Computed values

Formula & Symmetry & Case & Method & Remark & Work function Φ [eV] \\
\hline
ScGeSe & P4/nmm, no. 129 & (1 0 0) slab, 9.2 Å slab & DFT-r2SCAN & - & 4.22 \\
PuRu & Pm$\bar{3}$m, no. 221 & (1 1 0) slab, 4.7 Å slab & PBEsol+SOC & doubtful & 3.51 \\
HfCu$_{4}$Zn$_{4}$ & I4/mmm, no. 139 & (1 0 0) slab, 12.6 Å slab & DFT-HSE06 & - & 4.63 \\
LaAu$_{4}$ & I4/mmm, no. 139 & (0 0 1) slab, 7.2 Å slab & r2SCAN+SOC & - & 3.75 \\
Ti3MoAl2 & P-3m1 & (10-10) surface, 7.7 Å film & DFT-PBEsol & - & 3.98 \\
Ag$_{3}$Cu$_{2}$ & P4/nmm, no. 129 & (1 0 1) slab, 5.6 Å slab & DFT-HSE06 & doubtful & 4.28 \\
Mg$_{3}$Y$_{4}$Ru$_{2}$ & P2/m, no. 10 & (1 1 0) slab, 3.4 Å slab & DFT-r2SCAN & - & 3.12 \\
WFeIr$_{2}$ & I4/mmm, no. 139 & (1 0 0) slab, 3.8 Å slab & DFT-r2SCAN & - & 5.00 \\
HfTa$_{2}$Ge$_{2}$ & P4/mbm, no. 127 & (1 0 0) slab, 10.4 Å slab & DFT (LDA) & - & 4.72 \\
VPd2Ag & P4/mmm & (110) surface, 9.8 Å film & OFR2 & - & 4.47 \\
ZrTa$_{2}$WC$_{4}$ & I$\bar{4}$m2, no. 119 & (1 0 0) slab, 6.7 Å slab & DFT-PBEsol & - & 3.46 \\
LiTiTe$_{2}$ & P$\bar{3}$m1, no. 164 & (11$\bar{2}$0) slab, 9.7 Å slab & BEEF-vdW & - & 4.67 \\
Mn$_{3}$Zn$_{2}$Ga$_{2}$ & C2/m, no. 12 & (1 0 0) slab, 4.5 Å slab & DFT-r2SCAN & doubtful & 4.33 \\
MnFe$_{4}$Ni & Amm2, no. 38 & (0 1 0) slab, 4.2 Å slab & DFT-PBEsol & doubtful & 4.10 \\
MgZrIrIn & F$\bar{4}$3m, no. 216 & (1 1 0) slab, 6.9 Å slab & DFT (LDA) & - & 3.67 \\
IrRh$_{2}$Zn & I4/mmm, no. 139 & (1 0 0) slab, 7.6 Å slab & DFT-r2SCAN & - & 5.03 \\